Computed values

Task: estimate the r2SCAN result for dissolved Mg in CuAl2 (space group I4/mcm) (rich limits set by the pure elements or spontaneous vacancies, ignoring other compounds) (remark: this method missed its lab check; this route is in doubt).
Answer: activation energy for Al-vacancy-mediated diffusion at equilibrium under Cu-rich conditions, referenced to the most stable site 1.61 eV and equilibrium activation energy Q for diffusion via Al vacancies in the Al-rich limit, measured from its lowest-energy site 1.85 eV

Task: estimate the optB86b-vdW on r²SCAN geometries result for dissolved Au in TiAl3 (space group I4/mmm) (rich limits set by the pure elements or spontaneous vacancies, ignoring other compounds) (remark: the same calculation in r2SCAN missed its lab check; this route is in doubt).
Answer: activation energy for Al-vacancy-mediated diffusion at equilibrium under Ti-rich conditions, referenced to the most stable site 2.79 eV and equilibrium activation energy Q for diffusion via Al vacancies in the Al-rich limit, measured from its lowest-energy site 3.52 eV